Simulation summary

CHf3N3Nb in P4/mmm | HISS | volume 11 Å³/atom